r2SCAN+rVV10 run on La4AsO2 in Pnma, no. 62 finished: formation enthalpy = -2.20 eV per atom
r2SCAN run on Mn3FeAl11 in P1, no. 1 finished: largest atomic magnetic moment = 2.55 Bohr magnetons, magnetization = 0.15 T, magnitude of the spin polarisation P at the Fermi energy = 24 %
r2SCAN run on SrSb2Te4 in R-3m, no. 166 finished: calculated band gap = 0.77 eV
revTPSS run on ScPtSi in Pnma, no. 62 finished: net magnetization = 0.00 Bohr magnetons per atom
r2SCAN run on SrCuAsF7 in P-1, no. 2 finished: formation enthalpy = -2.70 eV per atom
r2SCAN run on Mn2W2O9 in Pmmn, no. 59 finished: formation enthalpy = -2.09 eV per atom
r2SCAN run on Ba2CuInS4 in C2, no. 5 finished: density = 4.64 g/cm^3, decomposition energy (negative if stable) = 112 meV atom⁻¹, E_coh = 4.22 eV per atom
r2SCAN run on Sr2YPSe6 in P-1, no. 2 finished: net magnetization = 0.00 Bohr magnetons per atom